Computed values

When C on O's site in HfO2 in Pca21 (charge +2, at a 4-fold site of O, C1 symmetry, local vibrational mode: the highest of 2, mainly a stretch of O-C) is calculated with r2SCAN meta-GGA, the mode kinetic energy fraction on the defect C is 0.59, the mode kinetic energy fraction on O at 1.48 Å from the defect's C is 0.32 and the mode kinetic energy fraction on O at 1.51 Å from the defect's C is 0.04.
We ran DFT (PBEsol) on the band of the symmetric C-H stretch of CH2 bonded to C and N (mixed with the symmetric C-H stretch of CH3 bonded to N; one mode per cell) at the reacting site before the step N-Hf(NH2)(NEtMe)2* + NH3 → N-Hf(NH2)2(NEtMe)* + HNEtMe (earlier: Hf(NEtMe)4 binds at N-H and loses NEtMe as HNEtMe, then NH3 replaces the grafted group's NEtMe with NH2, releasing HNEtMe) on β-phase Si3N4 (0001) surface with areal densities of 6.0 NH2/nm² and 6.0 NH/nm² (1.5 nm² supercell) and found that its d_avg of the bonds involved in the stretching mode is 1.118 Å.